Simulation summary

* PbTiTe3 in R3m: DFT-LDA (remark: doubtful: it includes the strain energy of another functional's geometry) enthalpy of formation -0.43 eV per atom
* hexagonal Ga2AlB3N3P3 in P-62m, No. 189: DFT-LDA enthalpy of formation -0.32 eV per atom
* tetragonal ordered SrZr0.5Ti0.5O3 in I4/m, No. 87: r²SCAN enthalpy of formation -3.51 eV per atom
* wurtzite AlSb in P63mc: LAK (remark: doubtful: it includes the strain energy of another functional's geometry) enthalpy of formation -0.23 eV per atom [expt.: AlSb (zincblende, F-43m): formation enthalpy -50.2 kJ/mol (300 K)]